[r²SCAN] cubic ZnCuPtRh (F-43m, #216): incompressibility = 206 GPa
[r²SCAN] EuMg2Cu9 (P63/mmc), 151Eu Mössbauer spectrum: δIS (Eu, rel. to EuF3) = -5.0 mm/s, quadrupolar coupling constant at the Eu nucleus = 7.36 mm/s, EFG Vzz (Eu) = 5.86 ×10²¹ V/m², EFG asymmetry (Eu) = 0.00
[r2SCAN+rVV10] C4H12Cl4FeP (P63mc): average volume per atom = 13.3 A^3/atom
[r²SCAN] hexagonal scandium monoxide (ScO) (P6_3/mmc, #194): Sc 3d projected DOS at the Fermi level (states/eV per Sc atom) = 0.51, O 2p projected DOS at the Fermi level (states/eV per O atom) = 0.045
[r2SCAN+rVV10] tetragonal ZnBaSb2 (I4/mmm, #139): DOS at EF = 0.13 per eV per atom
[r²SCAN] hexagonal Ag3PdSc10 (P6_3/mmc, #194): formation energy = -0.29 eV/atom
[r2SCAN+rVV10] tetragonal MnBa4Sb4 (P4_2/nmc, #137): DOS at EF = 0.49 per eV per atom
[r2SCAN+rVV10] triclinic (NH4)2Zn5(HPO3)6·4H2O (P-1, #2): average net Bader charge per N atom = -1.19 e, average net Bader charge per H atom = 0.26 e, average net Bader charge per Zn atom = 1.41 e, average net Bader charge per P atom = 3.66 e, average net Bader charge per O atom = -1.46 e
[r2SCAN+rVV10] monoclinic ZnNaSbSe3 (P2_1/m, #11): selenium 4p band centre (filled states only, valence band top at zero) = -2.22 eV
[r2SCAN+rVV10] SrAgTe2Se4 (I-42m): 400–700 nm absorption cross section per volume of a sphere in water in the small-particle limit = 30 μm²/μm³, 700–1350 nm absorption cross section per volume of a sphere in water in the small-particle limit = 9.0 μm²/μm³
[r²SCAN] tetragonal Zn9AgRh2 (P4/mmm, #123): Rh 4d projected DOS at the Fermi level (states/eV per Rh atom) = 0.48, Ag 4d projected DOS at the Fermi level (states/eV per Ag atom) = 0.029, Zn 3d projected DOS at the Fermi level (states/eV per Zn atom) = 0.008
[r2SCAN shifted to the HSE06 gap] tetragonal BiInRh2Nb2 (I-42d, #122): real part of the refractive index at 589 nm with the electric field perpendicular to c = 6.71, index of refraction along c at a wavelength of 589 nm = 6.47